[OFR2] ZrPt3 (I4/mmm): density of states within about 0.2 eV of the Fermi level = 0.422 states/eV per atom, mean Fermi velocity = 4.346 10⁵ m/s
[MS-PBEl] TiPdHg2 (P4/mmm) (remark: not the ground state): density of states within about 0.2 eV of the Fermi level = 0.762 states/eV per atom, spin polarisation near the Fermi level = 30.61 %, largest spin moment on one atom = 1.297 μB
[vdW-DF-C09] Rh3IrAl4 (P4/mmm), pressure: 5 GPa: density of states within about 0.2 eV of the Fermi level = 0.290 states/eV per atom
[rev-vdW-DF2] Zr3S3Se2Te (P3m1), -1.6% biaxial strain in the (0001) plane: density of states within about 0.2 eV of the Fermi level = 0.231 states/eV per atom, energy relative to the unstrained cell = 5.642 meV/atom, mean in-plane stress, positive in tension = -2.226 GPa
[HSE06] WN (Pnma): density of states within about 0.2 eV of the Fermi level = 0.250 states/eV per atom
[r2SCAN+rVV10] PtNiCu3Al5 (P4mm): density of states within about 0.2 eV of the Fermi level = 0.217 states/eV per atom
[PBEsol] Ti5Ge2Si3 (P2/m): density of states within about 0.2 eV of the Fermi level = 0.561 states/eV per atom
[vdW-DF3-opt1] Sr2PdAg (Fm-3m): density of states within about 0.2 eV of the Fermi level = 0.513 states/eV per atom, mean Fermi velocity = 6.183 10⁵ m/s
[MS-PBEl] Hf2VNiSi4 (Pmm2): density of states within about 0.2 eV of the Fermi level = 0.492 states/eV per atom
[r2SCAN] Sc2Pd3Ag (P4mm), (001)-plane biaxial strain: +2%, cell clamped out of plane: density of states within about 0.2 eV of the Fermi level = 0.562 states/eV per atom, energy relative to the unstrained cell = 10.11 meV/atom, mean in-plane stress, positive in tension = 4.637 GPa
[MS-B86bl] MgSiBi2 (P4/mmm): density of states within about 0.2 eV of the Fermi level = 0.527 states/eV per atom, mean Fermi velocity = 9.001 10⁵ m/s
[r2SCAN] BaAg2Pd (Cmcm), -0.8% (100) biaxial strain: density of states within about 0.2 eV of the Fermi level = 0.358 states/eV per atom, energy relative to the unstrained cell = 0.725 meV/atom, mean in-plane stress, positive in tension = -0.421 GPa